one chromium atom on an unsupported, defect-free monolayer of InSe
functional: HSE06+rVV10 on r²SCAN+rVV10 geometries
remark: not checked against measurements; the top is a crossing of two electronic states
out-of-plane migration barrier through the layer from the landing site: 0.69 eV
barrier to cross the sheet from its most stable binding site: 0.86 eV